Computed values

Within RPBE, an As DB (AsGaIn back-bonded) near Al2O3/In0.5Ga0.5As(001) with As termination (1.3 Å into the In0.5Ga0.5As from interface 1, the upper As-terminated (001) face of In0.5Ga0.5As against Al2O3, total charge 0, reaction: among the atoms of As-H + HCl, a step that breaks As-H and As-H and forms H-H) (remark: one path at one site in one model; a more direct path may be much lower; not checked against measurements) is found to have a saddle-point energy measured from the neutral passivated site and a gas-phase HCl molecule at infinite separation of 1.76 eV.
Si dangling-bond defect of the Si_2O≡Si type near the interface of Al2O3 on Si(001) (0.6 Å into the Si from interface 1, the upper (001) face of Si against Al2O3, total charge 0, reaction: among the atoms of Si-H + HCl, a step that breaks Si-H and O-H and forms Si-Cl, Al-O and H-H) was studied in HISS (remark: one path at one site in one model; a more direct path may be much lower; not checked against measurements), where its saddle-point energy measured from the neutral passivated site and a gas-phase HCl molecule at infinite separation equals 1.43 eV.